Simulation summary

We ran optB88-vdW//r2SCAN+rVV10 on the reaction Si3H8 → SiH2(SiH3)* + SiH3* on pristine Si(100) with tilted dimers in a p(2×2) arrangement (surface cell area 1.18 nm²) (remark: not checked against measurements) and found that its reaction energy from the separated reactants to the adsorbed products is -2.72 eV.
When tricarbonyl(1,3-cyclohexadiene)ruthenium adsorbed on a full inhibitor layer of butanal (bound by butanal → C4H8O*; 0.9 per nm²) on a-Si<sub>3</sub>N<sub>4</sub> with 4.3 NH<sub>2</sub>/nm² and 4.3 NH/nm² (surface cell area 1.16 nm²) is calculated with transition-state theory on ωB97M-V//r2SCAN+rVV10 (remark: not checked against measurements; one patch of a glass that a learned potential made; the slab has a lower form; with estimated vibrations), the molecular desorption activation energy from the local Arrhenius slope at 250 °C is 0.77 eV, the log10 of the first-order rate constant for molecular desorption in s⁻¹ at 150 °C is 8.8, the log10 of the first-order rate constant for molecular desorption in s⁻¹ at 250 °C is 10.6 and the log10 of the first-order rate constant for molecular desorption in s⁻¹ at 350 °C is 11.8.
When the (771) grain boundary (Σ = 99, symmetric tilt about [1-10]) in f.c.c. copper is calculated with RPBE (remark: not checked against measurements), the interfacial work of separation is 2.09 J m⁻².
When the gas-phase abstraction Ni(tmeda)Cl2 + H → Ni(CH3N(CH3)CH2CHN(CH3)CH3)Cl2 + H2 (tmeda: tetramethylethylenediamine) is calculated with ωB97X-D3(BJ) (remark: spin-contaminated), the change in entropy from reactants to products at 298 K and 1 bar is 34.2 J/(mol K) and the vibrational zero-point term in Δ<sub>r</sub>H is -10.1 kJ mol⁻¹.
We ran r2SCAN meta-GGA on Cu incorporated on the Pb sublattice in Pb<sub>2</sub>ZrTiO<sub>6</sub> (space group R3m) (Wyckoff 3a site, 9-fold coordinated by O, mean neighbour distance 2.77 Å) (remark: the spin is unsure; a lower state may be missing) and found that its number of unpaired spins in charge state -3 is 0.0.
When a C atom (bonded to 2 F and C, and to Si of the surface; one of 2 alike) of intact adsorbed hexafluorobutadiene on NiSi(010) (clean surface, Pnma indexing, b = shortest axis) (adsorbate coverage of 0.89 per nm²) is calculated with r2SCAN ΔSCF on r2SCAN+rVV10 geometries (remark: its lab check passed, but had no case like this; the thin slab distorts; the surface is metastable, as it has a lower form; at best metastable, as a reacted form is lower), the C 1s BE (vs. E<sub>F</sub>, one-point calibration to experiment) is 288.33 eV.
When an H atom (neighbours Zn at 1.62 Å (which has 3 O), Zn at 1.80 Å (3 O), Zn at 2.23 Å (4 O); nearest O at 2.46 and 2.82 Å) at an O vacancy holding one H (charge -1; as H on metal; the missing O was bonded to 1 In and 3 Zn; nearest metals Zn at 1.6 Å, Zn at 1.8 Å, In at 2.0 Å, Zn at 2.1 Å and Zn at 3.5 Å) in amorphous In-Ga-Zn oxide (In:Ga:Zn = 1:1:4) is calculated with HSE06 on r2SCAN geometries (remark: such values missed their lab check, which had only other elements; a learned potential made the glass; it may ionize in a larger cell; metals trap two of the electrons, and in HSE06 such forms are almost never as stable as charge +1), the nuclear quadrupole coupling constant C_Q of ²H is 0.055 MHz and the quadrupolar asymmetry parameter η<sub>Q</sub> is 0.66.
When Si-O bond breaking by F⁻(aq) in a cluster model of hydrogen silsesquioxane (SiH<sub>3</sub>-OSiH<sub>3</sub>) (3 extra explicit H2O, [etchant] = 1 M, associative pathway) is calculated with LC-ωPBE-D3(BJ)/SMD//B3LYP-D4 (remark: this method missed its lab check; no saddle was found, so a constrained structure stands in for it), the Gibbs energy of activation Δ‡G for TS1 measured from the isolated reactants (formation of the Si-F bond, 25 °C) is 56.1 kJ mol⁻¹ and the ΔG(isolated reactants → transition state 2) for cleavage of the Si–O bond at 25 °C is 75.0 kJ mol⁻¹.